First-principles data

With r²SCAN+rVV10, we obtain for Ag(111) bonded to Ta₂O₅(100) (remark: this method failed a lab check: a work of adhesion's change between two substrates) an interfacial work of separation of 0.63 J m-2, a work of adhesion Wad (at most 2γ_metal) of 0.63 J m-2 and a contact angle of 119 °.
Calculations on the SnO₂(100)/CaSc₂O₄(001) interface with r²SCAN+rVV10 yield an interfacial work of separation of 1.72 J m-2, a shortest distance across the interface of 2.03 Å and an interfacial dipole energy of 1.28 eV.
Calculations on Fm-3m TiN(100) on Fm-3m Rh(100) with r²SCAN+rVV10 yield an interfacial work of separation of 3.03 J m-2, a shortest distance across the interface of 2.19 Å and a Φ(film) − Φ(substrate) of -2.37 eV.
Calculations on the TbHg(110)/CdTe(110) interface with r²SCAN+rVV10 (remark: this method failed a lab check: work of separation) yield an interfacial work of separation of 1.32 J m-2.
Calculations on the Cs(110)/BP(110) interface with r²SCAN+rVV10 (remark: this method failed a lab check: work of separation) yield an interfacial work of separation of 0.91 J m-2.
Calculations on I-42d MgGeAs2(100) on C2/m Al2O3(100) with r²SCAN+rVV10 yield an interfacial work of separation of 0.48 J m-2, a shortest distance across the interface of 2.02 Å and an interfacial dipole energy of 0.19 eV.
Calculations on the MoN(10-10)/TmTl(100) interface with r²SCAN+rVV10 yield an interfacial work of separation of 3.70 J m-2, a shortest distance across the interface of 2.22 Å and a Φ(film) − Φ(substrate) of 0.72 eV.
Calculations on the CaBr₂(010)/RbCaF₃(100) interface with r²SCAN+rVV10 yield an interfacial work of separation of 0.45 J m-2, a shortest distance across the interface of 2.39 Å and an interfacial dipole energy of 4.15 eV.
Calculations on P6/mmm TaB2(10-11) on P3121 Te(10-10) with r²SCAN+rVV10 (remark: this method failed a lab check: work of separation) yield an interfacial work of separation of 1.11 J m-2.
With r²SCAN+rVV10, we obtain for F-43m AlP(110) on Ia-3 Dy2O3(110) an interfacial work of separation of 2.12 J m-2, a shortest distance across the interface of 1.79 Å and an interfacial dipole energy of 3.19 eV.
With r²SCAN+rVV10, we obtain for Fm-3m ZrN(100) on Fm-3m Au(100) an interfacial work of separation of 2.23 J m-2, a shortest distance across the interface of 2.79 Å and a Φ(film) − Φ(substrate) of -3.01 eV.
With r²SCAN+rVV10, we obtain for the TiSi₂(021) (Cmcm)/Ho₂O₃(110) interface (remark: this method failed a lab check: work of separation) an interfacial work of separation of 1.47 J m-2.
With r²SCAN+rVV10, we obtain for the LaPb₃(110)/SrAg₅(0001) interface an interfacial work of separation of 1.53 J m-2, a shortest distance across the interface of 2.84 Å and a Φ(film) − Φ(substrate) of -0.40 eV.
With r²SCAN+rVV10, we obtain for the BaMg₂As₂(0001)/MgF₂(100) interface an interfacial work of separation of 0.53 J m-2, a shortest distance across the interface of 2.01 Å and an interfacial dipole energy of -0.42 eV.
Calculations on the ZrSi₂(010)/IrAs₃(100) interface with r²SCAN+rVV10 (remark: this method failed a lab check: work of separation) yield an interfacial work of separation of 2.41 J m-2.
Calculations on the TbMg(111)/ZrNi₃(0001) interface with r²SCAN+rVV10 yield an interfacial work of separation of 3.38 J m-2, a shortest distance across the interface of 2.65 Å and a Φ(film) − Φ(substrate) of -2.03 eV.
Calculations on Sb(0001) bonded to Ta₂O₅(100) with r²SCAN+rVV10 (remark: this method failed a lab check: a work of adhesion's change between two substrates) yield an interfacial work of separation of 0.31 J m-2 and a work of adhesion Wad (at most 2γ_metal) of 0.31 J m-2.
Calculations on the CaZn₂P₂(0001)/SrCaSn(100) interface with r²SCAN+rVV10 yield an interfacial work of separation of 1.15 J m-2, a shortest distance across the interface of 2.62 Å and an interfacial dipole energy of 2.23 eV.
Calculations on Fe(110) bonded to MoSi-terminated Mo₃Si(001) with r²SCAN+rVV10 yield an interfacial work of separation of 4.38 J m-2, a work of adhesion Wad (at most 2γ_metal) of 4.38 J m-2, a contact angle of 57 ° and an interlayer distance at the interface of 1.98 Å.
With r²SCAN+rVV10, we obtain for the Te₂SO₇(010)/FeF₂(001) interface an interfacial work of separation of 0.32 J m-2, a shortest distance across the interface of 2.07 Å and an interfacial dipole energy of 1.11 eV.
With r²SCAN+rVV10, we obtain for Re(0001) bonded to CaF₂(110) (remark: this method failed a lab check: a work of adhesion's change between two substrates) an interfacial work of separation of 0.54 J m-2, a work of adhesion Wad (at most 2γ_metal) of 0.54 J m-2 and a contact angle of 146 °.
With r²SCAN+rVV10, we obtain for Fm-3m Au(111) on Fm-3m PtSn2(111) an interfacial work of separation of 1.73 J m-2, a shortest distance across the interface of 2.59 Å and a Φ(film) − Φ(substrate) of 0.87 eV.
Calculations on the HgCdO₂(100)/Li₂CeN₂(0001) interface with r²SCAN+rVV10 yield an interfacial work of separation of 0.88 J m-2, a shortest distance across the interface of 2.06 Å and an interfacial dipole energy of 1.89 eV.
Calculations on the rhombohedral GeTe(11-20)/LiTa₃O₈(110) interface with r²SCAN+rVV10 yield an interfacial work of separation of 0.29 J m-2, a shortest distance across the interface of 2.02 Å and an interfacial dipole energy of -0.56 eV.
Calculations on the ZnSe(111)A/CaZn₂As₂(0001) interface with r²SCAN+rVV10 yield an interfacial work of separation of 0.86 J m-2, a shortest distance across the interface of 2.59 Å and an interfacial dipole energy of -0.21 eV.
With r²SCAN+rVV10, we obtain for the SrZn₂As₂(10-11)/MgO(100) interface an interfacial work of separation of 0.49 J m-2, a shortest distance across the interface of 2.24 Å and an interfacial dipole energy of 0.78 eV.
With r²SCAN+rVV10, we obtain for the TiSe(10-10)/monoclinic HfO₂(11-1) interface (remark: this method failed a lab check: work of separation) an interfacial work of separation of 1.04 J m-2.
Calculations on the Li₃TaO₄(001)/MgGeAs₂(001) interface with r²SCAN+rVV10 yield an interfacial work of separation of 0.84 J m-2, a shortest distance across the interface of 2.02 Å and an interfacial dipole energy of -2.05 eV.
Calculations on P-6m2 MoC(10-10) on P63/mcm Ti5Si3(10-10) with r²SCAN+rVV10 yield an interfacial work of separation of 5.01 J m-2, a shortest distance across the interface of 2.00 Å and a Φ(film) − Φ(substrate) of 1.61 eV.
Calculations on the CaF₂(110)/BaB₂Se₆(001) interface with r²SCAN+rVV10 yield an interfacial work of separation of 0.30 J m-2, a shortest distance across the interface of 2.77 Å and an interfacial dipole energy of -2.41 eV.
Calculations on the GdTaO₄(001)/YScO₃(100) interface with r²SCAN+rVV10 yield an interfacial work of separation of 1.80 J m-2, a shortest distance across the interface of 2.15 Å and an interfacial dipole energy of 0.81 eV.
With r²SCAN+rVV10, we obtain for Co(0001) bonded to Ti-terminated Ti₅Si₃(0001) (remark: this method failed its lab check) an interfacial work of separation of 3.69 J m-2, a work of adhesion Wad (at most 2γ_metal) of 3.69 J m-2 and a contact angle of 63 °.